Simulation summary

Q: What does r2SCAN+rVV10 give for the band of the symmetric Ru-C stretch of CH bonded to two C and Ru (one mode per cell) at the reacting site before the step O-Ru(C5H5)* + HCOOH → O-Ru(O2CH)* + CpH (earlier: RuCp2 binds at O-H and loses Cp as CpH) on SiO2(101) (α-cristobalite, 4.9 single silanols/nm²) (cell covering 1.6 square nanometres) (remark: such values missed their lab check in r2SCAN+rVV10; less sure, as it couples to atoms that were held)?
A: The harmonic frequency is 432 cm⁻¹ and the harmonic frequency ω of the deuterated analog (D for H) is 408 cm⁻¹.